PBEsol0 run on BaSrCa2Sb2O [I4mm], -3.6% biaxial strain in the (001) plane, other dimensions held (remark: without LO-TO splitting) finished: top zone-centre optical mode = 349 1/cm
hybrid DFT (HSE06) run on AlGa3InN5 [No. 160], +1.6% isotropic strain within the (0001) plane finished: strain along the (0001) plane normal = -0.708 %
DFT (LDA) run on Sc2As2STe5 [No. 160] finished: hole effective mass (harmonic mean over directions) = 0.285 mₑ
r2SCAN+D3(BJ) run on ordered InSe2.5S0.5 [No. 1], uniaxial strain ∥ [001]: +1% finished: strain energy per atom = 0.239 meV per atom, longitudinal stress in uniaxial tension (+) or compression (−) = 0.274 GPa
DFT-PBEsol run on Sr2Hg4AlInSi2 [C2] finished: computed band gap = 0.00 eV
DFT (r2SCAN) run on NbZrCO [No. 123], same cell size and shape as ZrNbCN finished: basal-plane ρλ = 6.103 10⁻¹⁶ Ω m², c-axis resistivity scaling figure of merit (ρ0λ) = 13.68 10⁻¹⁶ Ω m²
hybrid DFT (HSE06) run on BaB2GeO6 [No. 148] finished: computed band gap = 6.14 eV
hybrid DFT (HSE06) run on GeSe2 [P42/mnm] finished: computed band gap = 0.00 eV; vs experiment: GeSe2 (amorphous, glass): optical gap = 2.24 eV (approximate)
DFT (r2SCAN) run on Al8Pt3Cu [No. 221] (remark: doubtful; without LO-TO splitting) finished: top zone-centre optical mode = 329 1/cm
DFT (LDA) run on InScS2 [No. 166] finished: lowest Γ-point phonon frequency excluding acoustic modes (imaginary reported as negative) = 60.35 1/cm
DFT (LDA) run on lead tetrafluoride (PbF4) [No. 139], +1.5% isotropic strain within the (001) plane finished: computed band gap = 1.83 eV
PET-OMAD-S (machine-learned potential) run on Al2RuZr [No. 216] finished: lowest Γ-point phonon frequency excluding acoustic modes (imaginary reported as negative) = 140.8 1/cm